LiF (space group #139), O substitutional on F, 12.5% O doping, -1.6% biaxial strain in the (001) plane / DFT (PBEsol) / a: 2.785 angstrom / unit-cell edge length c: 4.077 angstrom / relative change in volume per atom: 0.680 %
CuTeSe (space group #198) / r2SCAN meta-GGA / a: 6.396 angstrom / crystal density: 6.856 g cm⁻³ / mean nearest-neighbour (NN) spacing: 2.571 angstrom / separation of the closest pair of atoms: 2.546 angstrom
Ca2RhGeSn (space group C2/m) / r2SCAN meta-GGA / a: 11.22 angstrom / lattice parameter b: 4.421 angstrom / unit-cell edge length c: 10.85 angstrom / crystal density: 5.292 g cm⁻³ / mean nearest-neighbour (NN) spacing: 2.745 angstrom / conventional unit cell angle β: 119.2 degrees
zincblende BP, Cd substitutional on B, site fraction 1/27 / r2SCAN meta-GGA / a: 4.587 angstrom / average bond length at the dopant site (4 nearest neighbors): 2.302 angstrom / relative change in volume per atom: 3.347 %
Ruddlesden-Popper Ba2SnO4 (space group I4/mmm), C substituting for O (next to 1 Sn), 5% C / HSE06 hybrid DFT / a: 4.171 angstrom / unit-cell edge length c: 13.36 angstrom / average nearest-neighbor distance at the doped site: 2.177 angstrom / relative change in volume per atom: 1.654 %
La6In2NF (space group #225) / r2SCAN meta-GGA / a: 10.27 angstrom
InSiTe3 (space group #162), Bi substitutional on Si, doped with 8.33% bismuth / r²SCAN+D3(BJ) / a: 7.125 angstrom / unit-cell edge length c: 7.216 angstrom / average bond length at the dopant site (4 nearest neighbors): 2.852 angstrom / relative change in volume per atom: 1.463 %
Ga3Al3P2As4 (space group #25), Sn substitutional on Ga (next to 3 As and 1 P), site fraction 1/6 / r2SCAN meta-GGA / a: 3.980 angstrom / lattice parameter b: 12.05 angstrom / unit-cell edge length c: 5.632 angstrom / average bond length at the dopant site (4 nearest neighbors): 2.624 angstrom / relative change in volume per atom: 2.440 %
RhPt4Al5 (space group #83) / r2SCAN meta-GGA / a: 6.763 angstrom / unit-cell edge length c: 3.108 angstrom / crystal density: 11.89 g cm⁻³ / mean nearest-neighbour (NN) spacing: 2.599 angstrom / separation of the closest pair of atoms: 2.590 angstrom
In4P2AsSb (space group #115) / r2SCAN meta-GGA / a: 4.328 angstrom / unit-cell edge length c: 12.22 angstrom
Ir3Zn (space group #139), Ag substitutional on Zn, site fraction 1/8 / r2SCAN meta-GGA / a: 3.845 angstrom / unit-cell edge length c: 7.613 angstrom / average bond length at the dopant site (12 nearest neighbors): 2.737 angstrom / relative change in volume per atom: 0.705 %
MgCu2O4 (space group #74) / r2SCAN meta-GGA (remark: doubtful) / a: 5.773 angstrom / lattice parameter b: 5.823 angstrom / unit-cell edge length c: 8.333 angstrom
BaSrAu4Al2Sn2 (space group Imma) / r2SCAN meta-GGA (remark: doubtful: the k-mesh, or the interpolation on it, may be too coarse) / a: 6.552 angstrom / lattice parameter b: 6.568 angstrom / unit-cell edge length c: 22.08 angstrom
SnPbSi6C4Ge4 (space group #38) / r2SCAN meta-GGA (remark: doubtful: the k-mesh, or the interpolation on it, may be too coarse) / a: 6.434 angstrom / lattice parameter b: 7.796 angstrom
Zr4NbGa3 (space group I4/mcm), Ta substituting for Zr, 4.17% Ta / r2SCAN meta-GGA / a: 10.75 angstrom / unit-cell edge length c: 5.295 angstrom / average bond length at the dopant site (15 nearest neighbors): 3.142 angstrom / relative change in volume per atom: -0.610 %
L12 TiIr3, W substitutional on Ir, site fraction 1/24 / r2SCAN meta-GGA / a: 3.860 angstrom / average bond length at the dopant site (12 nearest neighbors): 2.749 angstrom / relative change in volume per atom: 0.712 %
LaNi2Al3 (space group #191), Y substitutional on La, site fraction 1/9 / r2SCAN meta-GGA / a: 5.364 angstrom / unit-cell edge length c: 4.023 angstrom / average bond length at the dopant site (18 nearest neighbors): 3.220 angstrom / relative change in volume per atom: -0.698 %
LaRhSi2 (space group Cmcm) / DFT (PBEsol) / a: 4.279 angstrom / lattice parameter b: 16.81 angstrom / unit-cell edge length c: 4.185 angstrom / crystal density: 6.574 g cm⁻³ / mean nearest-neighbour (NN) spacing: 2.583 angstrom / separation of the closest pair of atoms: 2.368 angstrom
SrScAs (space group #139) / r2SCAN meta-GGA / a: 4.426 angstrom / unit-cell edge length c: 16.05 angstrom
In3Al5P6Sb2 (space group #8) / r2SCAN meta-GGA / a: 7.085 angstrom / lattice parameter b: 4.091 angstrom / unit-cell edge length c: 27.11 angstrom
Ba4N2FBr (space group #166), O substitutional on N, site fraction 1/8 / r2SCAN meta-GGA / a: 4.050 angstrom / unit-cell edge length c: 43.44 angstrom / average bond length at the dopant site (6 nearest neighbors): 2.785 angstrom / relative change in volume per atom: -1.151 %
Rb2Ag2GeS4 (space group #15), P substitutional on S (site 2 of 2), site fraction 1/16 / HSE06 hybrid DFT / a: 7.717 angstrom / lattice parameter b: 22.56 angstrom / unit-cell edge length c: 6.404 angstrom / average bond length at the dopant site (2 nearest neighbors): 2.365 angstrom / relative change in volume per atom: 0.570 %
WMoNi2 (space group P4/mmm), Nb substituting for W, 1 in 8 / r2SCAN meta-GGA / a: 3.733 angstrom / unit-cell edge length c: 3.744 angstrom / average bond length at the dopant site (12 nearest neighbors): 2.671 angstrom / relative change in volume per atom: 0.407 %
TlSbSe2 (space group P1) / r2SCAN meta-GGA / a: 4.127 angstrom / lattice parameter b: 9.216 angstrom / unit-cell edge length c: 12.97 angstrom